Within r²SCAN, an O atom (bonded to 1 In, 1 Ga and 1 Zn; 3.98 Å from the defect) at an O vacancy holding one H (charge +1; as H on metal; the missing O was bonded to 2 In, 1 Ga and 1 Zn; nearest metals Ga at 2.0 Å, In at 2.0 Å, In at 2.5 Å, Zn at 2.8 Å and Zn at 3.5 Å) in low-density a-InGaZnO<sub>4</sub> (ρ = 4.75 g/cm³) (remark: such values missed their lab check; a learned potential made the glass) is found to have an electric quadrupole coupling constant C_Q of the O-17 nucleus of 4.80 MHz and an asymmetry parameter η of the electric field gradient tensor of 0.27.
gaseous BF was studied in PBE0-D3(BJ), where its permanent dipole moment equals 1.00 D, its highest occupied molecular orbital (HOMO) energy equals -8.03 eV, its calculated HOMO-LUMO energy gap equals 6.93 eV, its vibrational zero-point energy equals 8.5 kJ/mol, its entropy at 298 K and standard pressure equals 200 J/(mol K) and its harmonic frequency of the mode with the highest IR intensity equals 1421 cm^-1.
An O atom (neighbours Zn at 2.04 Å (which has 4 O), In at 2.13 Å (4 O), In at 2.22 Å (6 O), In at 2.31 Å (6 O); 2.98 Å from the defect) at an O vacancy (charge +1; the missing O was bonded to 4 In; nearest metals In at 1.9 Å, In at 2.1 Å, In at 2.5 Å, Zn at 2.9 Å and In at 2.9 Å) in amorphous In-Zn oxide (In:Zn = 1:2) was studied in LAK on r2SCAN geometries (remark: a learned potential made the glass; it may ionize in a larger cell; this form is never the stable one in HSE06), where its local s spin magnetization inside the PAW sphere equals 0.007 electrons and its p-orbital spin population in the atom's PAW sphere equals 0.071 electrons.
The reaction Si-H* + aniline → Si-NHPh* + H2 on Si(100)-(2×1) surface with one OH and one H per dimer and all OH groups aligned on one side of the row (1.18 nm² cell, gas at 10 Pa) was studied in transition-state theory on ωB97M-V//r2SCAN+rVV10 (remark: r2SCAN+rVV10 missed its lab check on sticking probabilities; with estimated vibrations), where its log10 of the net turnover frequency in s⁻¹ at 150 °C, neglecting competing reactions equals -13.7, its log10 of the net turnover frequency in s⁻¹ at 250 °C, neglecting competing reactions equals -11.3, its log10 of the net turnover frequency in s⁻¹ at 350 °C, neglecting competing reactions equals -9.6 and its log10 of the net turnover frequency in s⁻¹ at 450 °C, neglecting competing reactions equals -8.3.
Within HSE06-D3//r2SCAN+rVV10, ZnEt2 adsorbed on amorphous SiO2 with 2.1 OSiMe3 and 2.1 OH per nm² (coverage 0.69 per nm², intact) (remark: not checked against measurements; one small patch, and a learned potential made the glass; the surface is metastable, as it has a lower form) is found to have an E<sub>slab</sub>+ads − E<sub>slab</sub> − E<sub>ads</sub>,free of -0.89 eV.
MoCl5 adsorbed on a full inhibitor layer of butylphosphonic acid (bound by BuPO3H2 → PC4H10O3* + ½ H2; 5.7 per nm²) on bare Ru(0001) (1.57 nm² cell, gas at 10 Pa) was studied in transition-state theory on optB88-vdW//r2SCAN+rVV10 (remark: not checked against measurements; each molecule is taken to wait as the bound ion; the adsorbed precursor is ionized, so this holds only at about one per cell; the reference layer relaxed to a lower form; with estimated vibrations), where its log₁₀ of the equilibrium fractional surface coverage of the undissociated molecule at 400 °C, reactions excluded equals -0.5.
A Si atom (bonded to 4 O at 1.60 to 1.64 Å; 4.0 Å from the defect's centre; 1.4 Å into the amorphous SiO2 from the Si/SiO2 interface at the channel's upper face) at a Si dangling bond (backed by three Si, a centre of the Pb family) (charge 0; spin moment 1 μB; 0.9 Å into the Si from the Si/SiO2 interface at the channel's upper face) in a stack of HfO2/SiO2 on Si(110) was studied in HSE06 ΔSCF (remark: atoms' shifts narrowly missed their lab check; one small model of the interface; the mean of any spin-split line; the frozen core made Si's shifts 12% too large in test molecules; includes this model's interface dipole), where its ΔE<sub>B</sub>(Si 2p) referenced to the mean E<sub>B</sub> inside the Si without the defect equals 3.05 eV.
Within RPBE//rev-vdW-DF2, the reaction RhCp(CO)2* → RhCp(CO)* + CO* on Rh(211) (remark: this method puts whole depositions too far uphill; a bond is so stretched that an adsorbate may be little more than its pieces) is found to have a reaction energy at infinite separation of the adsorbed species of -0.39 eV.
Within r²SCAN, an O atom (bonded to 1 In and 3 Zn; 2.61 Å from the defect) at an O vacancy (charge +2; the missing O was bonded to 2 In and 1 Zn; nearest metals Zn at 2.1 Å, In at 2.4 Å, In at 2.4 Å, Zn at 3.0 Å and In at 3.3 Å) in amorphous mixed oxide of indium, gallium and zinc in the atomic proportions 5:1:6 (remark: such values missed their lab check; a learned potential made the glass; includes a lasting rearrangement of the glass) is found to have an electric quadrupole coupling constant C_Q of the O-17 nucleus of 4.71 MHz and an asymmetry parameter η of the electric field gradient tensor of 0.51.
the gas-phase reaction Si(CH3)3(NHSi(CH3)3) + Si(NH2)4 → Si(CH3)3(NHSi(NH2)3) + Si(CH3)3(NH2) (second reactant: a molecular model of an amino group; surface modeled: silicon nitride) was studied in ωB97M-V//ωB97X-D3(BJ), where its Eckart tunnelling correction κ for the highest-energy TS at 100 °C equals 1.1, its Eckart tunnelling correction κ for the highest-energy TS at 200 °C equals 1.1, its Eckart tunnelling correction κ for the highest-energy TS at 300 °C equals 1 and its Eckart tunnelling correction κ for the highest-energy TS at 400 °C equals 1.
a 3-layer stack of α-In2Se3 (fourfold side down) in AbBcA BaAcB AbBcA stacking (sites lettered from the bottom, anions in capitals) was studied in r2SCAN+rVV10 (remark: not checked against measurements; rough, as the gap is nearly or fully closed), where its share of the CBM partial charge density in layer 2 from the bottom equals 0.00 % and its share of the CBM partial charge density in layer 3 from the bottom equals 100 %.
zinc-blende-type Al<sub>0.75</sub>Sc<sub>0.25</sub>N alloyed with Hf, with cation-site fractions of 18.8% Hf and 6.25% compensating vacancies (stress-free, one quasi-random Al24Sc12Hf9N48 cell) was studied in r2SCAN+rVV10, where its average effective coordination number of Al equals 4.0, its average length of bonds to Al equals 1.908 angstrom, its average effective coordination number of Sc equals 4.1, its average length of bonds to Sc equals 2.109 angstrom, its average effective coordination number of Hf equals 4.0 and its average length of bonds to Hf equals 2.047 angstrom.